First-principles data

TiReS2Se2 (P3m1, trigonal) | rev-vdW-DF2 | mean density of states in a window of roughly ±0.4 eV centred on EF 0.668 states/eV per atom | spin polarization ratio near the Fermi energy 5.76 % | highest spin magnetic moment among all atomic sites 0.199 Bohr magnetons
PtAu4 (R-3m, rhombohedral) | LAK | mean density of states in a window of roughly ±0.4 eV centred on EF 0.326 states/eV per atom
PdIr (P-3m1), 4 + 4 superlattice | MS2 | mean density of states in a window of roughly ±0.4 eV centred on EF 1.508 states/eV per atom
Sb3AlAs2P2 (Pmm2), 1 + 1 superlattice | PBE | mean density of states in a window of roughly ±0.4 eV centred on EF 0.221 states/eV per atom
Mn3Fe3Sn2 (P-6m2) | PBE | mean density of states in a window of roughly ±0.4 eV centred on EF 0.849 states/eV per atom | spin polarization ratio near the Fermi energy 15.16 % | highest spin magnetic moment among all atomic sites 1.900 Bohr magnetons
YCu2SiGe (I4mm, tetragonal) | r2SCAN | mean density of states in a window of roughly ±0.4 eV centred on EF 0.213 states/eV per atom
ZrSnSe4 (P2/m) | r2SCAN+rVV10 (remark: doubtful) | mean density of states in a window of roughly ±0.4 eV centred on EF 0.183 states/eV per atom
Sn2Si2CGe3 (Pmm2, orthorhombic) | SCAN | mean density of states in a window of roughly ±0.4 eV centred on EF 0.100 states/eV per atom
Co2NiPtSi4 (Pmm2), 1 + 1 superlattice | PBEsol (remark: doubtful) | mean density of states in a window of roughly ±0.4 eV centred on EF 0.449 states/eV per atom
TiVGe2 (Immm, orthorhombic) | revTPSS | mean density of states in a window of roughly ±0.4 eV centred on EF 0.621 states/eV per atom
ScVAlAs (Pm, monoclinic) | PBE | mean density of states in a window of roughly ±0.4 eV centred on EF 0.604 states/eV per atom
CaAlIn (Imma, orthorhombic), 1 + 1 superlattice | PBEsol | mean density of states in a window of roughly ±0.4 eV centred on EF 0.485 states/eV per atom